Calculated properties

rev-vdW-DF2 predicts that SiCl3CH3 adsorbed on Si-terminated C54-TiSi2(111) has a C-H bond length within the adsorbate of 1.10 Å, a C-Si bond length within the adsorbate of 1.85 Å and a longest Si-Cl bond length within the adsorbate of 2.06 Å. rev-vdW-DF2 gives adsorbed CH4 on Al/Ir-terminated IrAl(110) a C-H bond length within the adsorbate of 1.10 Å. rev-vdW-DF2 gives CH4(ads) on I-precovered Ir(111) with an I areal density of 5.8 × 10^14 cm⁻² (1.03 nm² surface supercell) a C-H bond length within the adsorbate of 1.10 Å. rev-vdW-DF2 predicts that SiH3CH3 on the Si-terminated IrSi(011) surface (axes b < a < c) has a C-H bond length within the adsorbate of 1.10 Å, a C-Si bond length within the adsorbate of 1.86 Å and a longest Si-H bond length within the adsorbate of 1.54 Å. rev-vdW-DF2 gives SiH2OC(CF3)(CHC(CF3)(O)) adsorbed on Ru(0001) a C-H bond length within the adsorbate of 1.15 Å, a O-Si bond length within the adsorbate of 1.69 Å, a longest Si-H bond length within the adsorbate of 1.80 Å and a longest C-F bond length within the adsorbate of 1.39 Å. rev-vdW-DF2 gives SiBr3CH3 adsorbed on the Si-terminated (10-11) surface of hexagonal MoSi2 a C-H bond length within the adsorbate of 1.10 Å, a C-Si bond length within the adsorbate of 1.85 Å and a longest Si-Br bond length within the adsorbate of 2.24 Å. rev-vdW-DF2 gives MoO(PhMe) adsorbed on Mo(110) a C-H bond length within the adsorbate of 1.16 Å and a Mo-O bond length within the adsorbate of 2.07 Å. rev-vdW-DF2 gives C2H6/γ-TiAl(110) (Al-terminated) a C-H bond length within the adsorbate of 1.10 Å and a C-C bond length within the adsorbate of 1.53 Å. rev-vdW-DF2 gives SiH3CH3 adsorbed on Si-terminated CoSi2(111) a C-H bond length within the adsorbate of 1.10 Å, a C-Si bond length within the adsorbate of 1.88 Å and a longest Si-H bond length within the adsorbate of 1.50 Å. rev-vdW-DF2 predicts that CH4 on CH3-precovered Rh(111) (6.0 CH3/nm²) (1.01 nm² surface supercell) (remark: the search may have missed a lower arrangement of the layer) has a C-H bond length within the adsorbate of 1.10 Å. rev-vdW-DF2 predicts that Ni(CH2CHCH2)2 on Ni-terminated δ-Ni2Si(100), axes b < a < c has a C-H bond length within the adsorbate of 1.15 Å.